DFT results

Experiment gives unstrained LaFe4P12 (Im-3) a density of 5.08 g/cm³ (X-ray density, X-ray diffraction).
Q: What does DFT (PBEsol) give for LaFe4P12 (space group Im-3) (+0.5% biaxial strain in the (001) plane)?
A: The calculated density is 5.211 g/cm³, the average nearest-neighbour interatomic distance is 2.271 Å, the min. Fe–1NN distance is 2.223 Å, the longest Fe bond length in the first coordination shell is 2.232 Å and the ε⊥ (normal to the (001) plane) is -0.228 %.

Q: What does r2SCAN meta-GGA give for RuWTi2O8 (space group Cm)?
A: The calculated density is 5.805 g/cm³, the average nearest-neighbour interatomic distance is 1.876 Å, the cell length a is 12.56 Å, the lattice parameter b is 3.861 Å, the c is 6.409 Å and the interaxial angle β in the conventional cell is 110.6 degrees.

Task: estimate the DFT (PBE) result for CuAlF4 (space group R-3m).
Answer: calculated density 4.204 g/cm³, average nearest-neighbour interatomic distance 1.998 Å, cell length a 3.620 Å, c 17.38 Å and mean bond length between the Al site and its 8 nearest neighbours 2.042 Å

Task: estimate the DFT (PBEsol) result for MnIrSi (space group Pnma).
Answer: calculated density 11.27 g/cm³, average nearest-neighbour interatomic distance 2.415 Å, cell length a 5.898 Å, lattice parameter b 3.827 Å, c 7.188 Å and mean bond length between the Ir site and its 4 nearest neighbours 2.375 Å

Task: estimate the DFT (PBE) result for Ti2CN (space group P4/mmm).
Answer: calculated density 5.126 g/cm³, average nearest-neighbour interatomic distance 2.144 Å, cell length a 3.032 Å, c 4.290 Å and mean bond length between the Ti site and its 6 nearest neighbours 2.144 Å

Task: estimate the DFT (PBEsol) result for Fe4Pt (space group I4/mmm).
Answer: calculated density 11.46 g/cm³, average nearest-neighbour interatomic distance 2.470 Å, cell length a 2.855 Å, c 14.87 Å and mean bond length between the Pt site and its 8 nearest neighbours 2.613 Å

Q: What does rev-vdW-DF2 give for ZrSi4C3Ge2 (space group P3m1)?
A: The calculated density is 4.455 g/cm³, the average nearest-neighbour interatomic distance is 2.107 Å, the cell length a is 3.071 Å, the c is 17.57 Å and the mean radius of the first coordination shell around the zirconium site is 2.210 Å.

Q: What does DFT (PBEsol) give for FeCoPdNi (space group Pmmm)?
A: The calculated density is 9.862 g/cm³, the average nearest-neighbour interatomic distance is 2.527 Å, the cell length a is 3.562 Å, the lattice parameter b is 3.584 Å, the c is 3.691 Å and the mean bond length between the Pd site and its 12 nearest neighbours is 2.555 Å.